DFT results

TiPt2Cu [I4/mmm] / r2SCAN meta-GGA / mean interband ε2 from 800 to 2500 nm 17
C3 N3 Ti8 Zn2 [P-3m1] / r2SCAN meta-GGA / mean interband ε2 from 800 to 2500 nm 36
BaPt4B [P6/mmm] / r2SCAN meta-GGA / mean interband ε2 from 800 to 2500 nm 32
Ga1 Pt2 Sc1 Sr1 [I-4m2] / r2SCAN meta-GGA / mean interband ε2 from 800 to 2500 nm 23
Cr1 Ti1 W1 [I4mm] / r2SCAN meta-GGA / mean interband ε2 from 800 to 2500 nm 31
Ca1 Ga2 [P6_3/mmc] / r2SCAN meta-GGA / mean interband ε2 from 800 to 2500 nm 11
HfNbSe4 [P2/m] / r²SCAN+rVV10 / mean interband ε2 from 800 to 2500 nm 7.3
BaAu3Al [Immm] / r2SCAN meta-GGA / mean interband ε2 from 800 to 2500 nm 33
Cu1 Ga2 Ir4 Ni1 [P4/mmm] / r2SCAN meta-GGA / mean interband ε2 from 800 to 2500 nm 31
C2 Ga1 Se1 Ti4 [P-6m2] / r2SCAN meta-GGA / mean interband ε2 from 800 to 2500 nm 35
Au6 Cu5 Zn1 [Immm] / r2SCAN meta-GGA / mean interband ε2 from 800 to 2500 nm 7.3
ZrRhPdZn [I-4m2] / r2SCAN meta-GGA / mean interband ε2 from 800 to 2500 nm 24